DFT results

Crystal & Symmetry & Case & Theory & Remark & Result \\
\hline
Ba8ZnGa2 (1 1 0) & No. 12 & 11.0 Å thick film & DFT (PBEsol) & - & mean distance to the closest neighbouring atom 3.304 Å; film thickness measured between the outermost atomic centers 10.54 Å; minimum nearest-neighbour distance 3.213 Å \\
Pd2AgSe4 & No. 141 & indium dopant on a silver site, substitution level 1/4 & rev-vdW-DF2 & doubtful: it includes the strain energy of another functional's geometry & energy of substitution -0.57 eV \\